Calculated properties

SiH3CH3* → CH3* + SiH3* step on Si-terminated C54 TiSi2(111) at an Cl pre-coverage of 10.3 nm⁻², 1.36 nm² surface supercell by RPBE//rev-vdW-DF2 (remark: the layer has a lower arrangement that the search missed; the barrier may be too high, as the path starts above the reactants' lowest state; the surface itself rearranges; counts from the reactant's rearranged layer; the top may be too high, as its layer is in a higher form than the reactant's; may include a further rebuilding of the surface; it binds differently on the clean surface) => ΔETS relative to the clean surface (gas-phase reference for both) 3.17 eV
dangling bond on an N atom bonded to two Si, near the Si3N4–Si(001) interface, 1.6 Å into the amorphous Si3N4 from interface 1, total charge +1, reaction: N-H → bare N + H in a nearby bond by r2SCAN + harmonic transition-state theory (remark: one path at one site in one model; the bonds that change differ from those named; the products have a lower arrangement; a carrier stays in the bands, so the reacting atoms have another charge; only H's modes are counted; no tunnelling; not checked against measurements) => hydrogen/deuterium rate ratio of the back reaction at 125 °C 1.8, hydrogen/deuterium rate ratio of the back reaction at 400 °C 1.6
SiH3SiH2SiH2 on Si-terminated TaSi2(10-12) with a preadsorbed CH3 density of 7.9 × 10¹⁴ cm⁻², 1.53 nm² surface supercell by rev-vdW-DF2 (remark: this method missed its lab check on clean surfaces; the surface itself rearranges; the layer rearranges into a higher form than its reference, and a lower one may exist; an adsorbed state may be short-lived; the layer has a lower arrangement that the search missed) => change in adsorption energy relative to the clean surface (positive = weaker binding) 1.75 eV
clean Co(0001), surface Co atom (bonded to H and 9 Co; level with the adsorbate-free surface's top heavy atom; one of 2 alike) beside the adsorbed product of the step NH3 → NH2* + H* (NH3 dissociates at a bond to H), θ = 1.19 nm⁻² by RPBE ΔSCF on r2SCAN+rVV10 geometries (remark: its calibration, in a metal, may not carry over; the product may have lower forms; about the mean of a spin-split line) => Co 2p3/2 core-level binding energy relative to EF (calibrated against one experimental peak) 778.15 eV
one-third dissociated H2S monolayer on zinc-blende ZnS(110) (one molecule per surface Zn, fragments SH and H), gain peak (mostly the symmetric S-H stretch of hydrogen-bonded SH2 bonded to Zn) in the infrared difference spectrum (after less before, reacting groups only, field normal to the surface, 20 cm-1 line width) of the step S-H* + MoO2Cl2 → S-MoO2Cl* + HCl, 1.2 nm² supercell by r2SCAN+rVV10 (remark: the product may have lower forms) => harmonic frequency 2370 cm⁻¹
aqueous cleavage of the Si-Si bond of SiH-Si at a corner of a ten-atom cage cut from silicon and capped with H, as on a (111) face (a cluster model of silicon) by F⁻ with NH4⁺, adduct-free direct pathway, 1 M etchant as a preformed complex, 3 added explicit waters by LC-ωPBE-D3(BJ)/SMD//B3LYP-D4 (remark: this method missed its lab check; no saddle was found, so a constrained structure stands in for it) => Gibbs free energy change from the isolated reactants to the first transition state, where the silicon–fluorine bond forms and the silicon–silicon bond breaks, at 25 °C 138.1 kJ/mol
Si(100)-(2×1), with one H on each dimer atom, etch step (*Si)2(*SiH)Si• + C2F6(g) → (*Si)2(*SiH)SiF + CF3(CF2)(g) (the dangling bond taking F from C2F6), 1.18 nm² cell by transition-state theory on r2SCAN+rVV10 (remark: this method missed its lab check on barriers; semilocal DFT tends to lower or remove radicals' barriers) => log10(r/s⁻¹) for barrier crossing per vacant site from the gas at 1 Torr and 25 °C -13.0, log10(r/s⁻¹) for barrier crossing per vacant site from the gas at 1 Torr and 250 °C -6.4, log10(r/s⁻¹) for barrier crossing per vacant site from the gas at 1 Torr and 600 °C -2.6, log₁₀ of the surface reaction rate constant k (s⁻¹) from the adsorbed state at 25 °C -5.1, log₁₀ of the surface reaction rate constant k (s⁻¹) from the adsorbed state at 250 °C 2.9, log₁₀ of the surface reaction rate constant k (s⁻¹) from the adsorbed state at 600 °C 7.2
amorphous SiO2 with 4.1 Si-CH3 per nm², one impact of a neutral 25 eV Kr atom, incident along the normal, aimed at a point 0.1 Å from the highest Si atom, on a line that passes 1.28 Å from H 1.7 Å above the top and 1.40 Å from C 0.8 Å above the top, slab at 0 K by r²SCAN (remark: not checked against measurements; one trajectory, not a mean; a learned potential made the glass; too near zero to tell its sign) => net energy change of the relaxed slab plus any departed species at rest, relative to the pristine slab and the free projectile 0.22 eV
gaseous SiI(NMe2)2, name: bis(dimethylamido)iodosilicon by binary-encounter-Bethe (BEB) theory on Hartree-Fock orbitals with an ωB97M-V threshold (remark: this method missed its lab check) => maximum total ionisation cross section by electron impact 23.3 Å²
a-In-Zn-O (cation ratio In:Zn = 2:1), In atom (with a share of the trapped electrons; neighbours O at 2.08, 2.15, 2.19 and 2.35 Å; nearest metal In at 2.93 Å; 2.26 Å from the defect) at interstitial H (charge -1; as a hydroxyl; nearest metals Zn at 2.2 Å, In at 2.3 Å, In at 2.4 Å, In at 2.6 Å and Zn at 2.7 Å) by r²SCAN (remark: such values missed their lab check, which had only other elements; a learned potential made the glass; it may ionize in a larger cell; metals trap two of the electrons, and in HSE06 such forms are almost never as stable as charge +1; includes a lasting rearrangement of the glass) => ¹¹⁵In quadrupolar coupling constant C_Q -285 MHz, EFG tensor asymmetry 0.73
clean β-Ga2O3 (010) surface, ordered monolayer of the amine C8H19N (R-NH2 → RNH2*, R = octyl), 2.91 molecules per square nanometre, with 2 in the computational cell by rev-vdW-DF2 (remark: not checked against measurements; the uncoated surface has a lower, rebuilt form; includes a rearrangement of the surface) => energy change per molecule on reaction of the gas with the uncoated surface (negative if energy is released) -2.30 eV, reaction energy per unit area relative to the uncoated surface and gas-phase molecules (negative = favorable) -6.7 eV/nm²
reaction Hf(NH3)(Cp)* → Hf(NH3)* + (Cp)* on Hf/N-terminated HfN(100) by rev-vdW-DF2 (remark: this method puts whole depositions too far uphill) => surface reaction energy ΔE, each adsorbate in its own cell 0.83 eV
wurtzite AlN, zirconium dopant on an aluminum site next to a zirconium dopant on an aluminum site (ZrAl–ZrAl), charge -1, spin 1/2, about Cs symmetry, nucleus: Zr with 5 N at 2.10 to 2.79 Å, part of the defect, 2.79 Å from the atom with the most spin by DD-PBE0 on HSE06 geometries (remark: not checked against measurements) => quadrupole interaction constant eQV_zz/h for zirconium-91 -27.7 MHz
WSe2 monolayer, recoil ejection of Se from the surface, θ = 50° from the outward normal, φ random over open azimuths, highest atom Se with 3 Se-W surface bonds, 1.51 nm² cell, T = 0 K by r2SCAN molecular dynamics (remark: it passes close to another atom) => recoil energy threshold 6.84 eV, threshold recoil energy as a multiple of the removal energy without relaxation 1.17
orthorhombic RhSi (space group Pnma), lithium dopant on a silicon site (LiSi) by r²SCAN (remark: not checked against measurements) => solution energy of Li relative to bulk Li and bulk Si 1.65 eV
F-43m BP host with sulfur incorporated at 1.56% of the phosphorus lattice positions (6.7×10²⁰ cm⁻³), periodic neutral impurities, r2SCAN lattice of the undoped host, spin-orbit coupling neglected by r²SCAN (remark: the same calculation in HSE06 missed its lab check) => Fermi level with the valence band maximum set to zero 1.579 eV, m*_opt (electrons) 0.387 m₀, plasma energy Ep without background dielectric screening 1.55 eV